Simulation summary

crystal, symmetry, theory, result
monoclinic MnPd3Pt4, C2/m, r2SCAN, average partial charge on manganese by Bader partitioning 1.00 e; average partial charge on palladium by Bader partitioning 0.00 e; average partial charge on platinum by Bader partitioning -0.25 e
trigonal Ba3MnTi2O9, P-3m1, r²SCAN+U, average partial charge on barium by Bader partitioning 1.57 e; average partial charge on manganese by Bader partitioning 2.00 e; average partial charge on titanium by Bader partitioning 2.35 e; average partial charge on oxygen by Bader partitioning -1.27 e